Compound & System & Method & Remark & Result \\
\hline
Ca-doped InAs (F-43m, 5.6×10²⁰ cm⁻³, 3.12% of In sites substituted) & ordered doping with neutral centers, lattice parameters constrained to undoped r2SCAN+rVV10 values, excluding spin-orbit coupling & LAK on r2SCAN geometries & the same calculation in HSE06 missed its lab check & rigid-band blue shift of the absorption edge of the undoped host at the same hole density 0.353 eV; rigid-band optical mass of the undoped host at the same hole density 0.490 m0; unscreened ħω_p (undoped host, rigid bands, same hole concentration) 1.25 eV \\
reaction NiCp2* → Ni(Cp)* + (Cp)* on Ni/Si-terminated NiSi(111) precovered with 3.9 I per nm² & slab area 1.54 × 10⁻¹⁴ cm² per cell & harmonic transition-state theory on rev-vdW-DF2 & this method missed its lab check on clean surfaces' barriers; the layer rearranges into a higher form than its reference, and a lower one may exist; any barrier to entering the layer is left out; DFT didn't follow the whole path; may be too fast, as any rise to the separated fragments isn't counted & log₁₀ of the reaction probability per gas-surface collision at 300 °C, without blocking by the layer -4.3 \\
reaction Hf(NH2)Cp2Cl2* → Hf(NH2)Cp2Cl* + Cl* on Hf/N-terminated HfN(100) & - & rev-vdW-DF2 & - & Hf–Cl distance in the transition state, breaking bond 3.67 angstrom; ν$_{imag}$ of the transition state (magnitude, slab frozen) 52 1/cm; transition-state net Bader charge of the adsorbate -2.02 e; ZPE difference between transition state and initial state -0.02 eV \\
cubic SrTiO$_3$ (Pm-3m) with Hf/(Hf+Ti) = 6.25% (1.0×10²¹ cm⁻³) & non-SOC calculation, ordered array of neutral impurities, host at its undoped r2SCAN lattice constants & HSE06 on r2SCAN geometries & this method missed its lab check; forms that distort the whole host were lower & computed energy gap change due to doping, between the band edges of host character 0.070 eV \\